Calculated properties

[PBEsol on r2SCAN geometries] tetragonal MoSi2 (moly disilicide) [#139], vacancy-mediated yttrium diffusion, Mo sublattice, paired with V_Mo, rich limits at the elemental references or the onset of spontaneous vacancy formation, other compounds not considered (remark: the same calculation in r2SCAN missed its lab check; may not be converged with the cell's size; an upper bound; diffusion in real samples may be far faster): activation energy of diffusion with equilibrium vacancies (Mo-rich) = 9.36 eV, activation energy of diffusion with equilibrium vacancies (Si-rich) = 7.56 eV
[DFT (r2SCAN)] Ti2CN [I41/amd], Y migration by the vacancy mechanism, an ordered alloy, on Ti's site, paired with a vacancy of Ti (remark: this method missed its lab check; diffusion in real samples may be far faster): activation energy of diffusion with equilibrium vacancies (against bulk Ti) = 9.88 eV
[optB86b-vdW on r2SCAN geometries] hexagonal MoC (molybdenum monocarbide) [#187], vacancy-mediated gold diffusion, C sublattice, paired with V_C, rich limits at the elemental references or the onset of spontaneous vacancy formation, other compounds not considered (remark: the same calculation in r2SCAN missed its lab check; an upper bound; diffusion in real samples may be far faster): activation energy of diffusion with equilibrium vacancies (Mo-rich) = 3.86 eV, activation energy of diffusion with equilibrium vacancies (C-rich) = 4.31 eV
[RPBE on r2SCAN geometries] cubic PtAl2 (platinum dialuminide) [#225], vacancy-mediated nickel diffusion, Al sublattice, paired with V_Al, rich limits at the elemental references or the onset of spontaneous vacancy formation, other compounds not considered (remark: the same calculation in r2SCAN missed its lab check; diffusion in real samples may be far faster): activation energy of diffusion with equilibrium vacancies (Pt-rich) = 1.57 eV, activation energy of diffusion with equilibrium vacancies (Al-rich) = 2.89 eV
[optB86b-vdW on r2SCAN geometries] hexagonal Ru (elemental ruthenium) [#194], vacancy-mediated calcium diffusion, substitutional on the Ru site, paired with V_Ru (remark: the same calculation in r2SCAN missed its lab check on differences between solutes): activation energy of diffusion with equilibrium vacancies = 4.36 eV, activation energy of diffusion at a fixed vacancy concentration = 1.43 eV
[DFT (r2SCAN)] hexagonal Ti2AlN [#194], vacancy-mediated osmium diffusion, substitutional on the Al site, paired with V_Al (remark: this method missed its lab check; diffusion in real samples may be far faster): activation energy of diffusion with equilibrium vacancies (against bulk Al) = 4.33 eV
[PBEsol on r2SCAN geometries] WSi2 [I4/mmm], Ga migration by the vacancy mechanism, on Si's site, paired with a vacancy of Si, rich limits set by the pure elements or spontaneous vacancies, ignoring other compounds (remark: the same calculation in r2SCAN missed its lab check; may not be converged with the cell's size; diffusion in real samples may be far faster): activation energy of diffusion with equilibrium vacancies (W-rich) = 2.46 eV, activation energy of diffusion with equilibrium vacancies (Si-rich) = 3.13 eV
[RPBE on r2SCAN geometries] cubic TiC (titanium(IV) carbide) [#225], vacancy-mediated palladium diffusion, C sublattice, paired with V_C, rich limits at the elemental references or the onset of spontaneous vacancy formation, other compounds not considered (remark: the same calculation in r2SCAN missed its lab check; diffusion in real samples may be far faster): activation energy of diffusion with equilibrium vacancies (Ti-rich) = 2.35 eV, activation energy of diffusion with equilibrium vacancies (C-rich) = 2.85 eV
[RPBE on r2SCAN geometries] orthorhombic ZrSi2 (zirconium disilicide) [#63], vacancy-mediated iridium diffusion, Zr-site substitution with a V_Zr partner, c < a < b setting, rich conditions bounded by elemental references or zero vacancy formation energy, other phases neglected (remark: the same calculation in r2SCAN missed its lab check; an upper bound; diffusion in real samples may be far faster): activation energy of diffusion with equilibrium vacancies (Zr-rich) = 6.43 eV, activation energy of diffusion with equilibrium vacancies (Si-rich) = 4.77 eV
[optB86b-vdW on r2SCAN geometries] Cu [Fm-3m], K migration by the vacancy mechanism, on Cu's site, paired with a vacancy of Cu (remark: the same calculation in r2SCAN missed its lab check on differences between solutes): activation energy of diffusion with equilibrium vacancies = 1.21 eV, activation energy of diffusion at a fixed vacancy concentration = 0.07 eV
[optB86b-vdW on r2SCAN geometries] NiSi2 [Fm-3m], Na migration by the vacancy mechanism, on Si's site, paired with a vacancy of Si, rich limits set by the pure elements or spontaneous vacancies, ignoring other compounds (remark: the same calculation in r2SCAN missed its lab check; diffusion in real samples may be far faster): activation energy of diffusion with equilibrium vacancies (Ni-rich) = 1.31 eV, activation energy of diffusion with equilibrium vacancies (Si-rich) = 1.80 eV
[PBEsol on r2SCAN geometries] Re [P63/mmc], Be migration by the vacancy mechanism, on Re's site, paired with a vacancy of Re (remark: the same calculation in r2SCAN missed its lab check on differences between solutes): activation energy of diffusion with equilibrium vacancies = 4.88 eV, activation energy of diffusion at a fixed vacancy concentration = 1.38 eV